Simulation summary

r²SCAN run on hexagonal BeCuTh (space group P6₃/mmc, #194) finished: ΔHf = -0.02 eV atom⁻¹
r²SCAN run on tetragonal Tl₂Ir₃Sc₄ (space group I4/mmm, #139) finished: ΔHf = -0.79 eV atom⁻¹
r²SCAN run on cubic WLa₆N₈ (space group Fm3̄m, #225) finished: ΔHf = -1.32 eV atom⁻¹
r²SCAN run on orthorhombic Cd₂TeS (space group Pna2₁, #33) finished: ΔHf = -0.67 eV atom⁻¹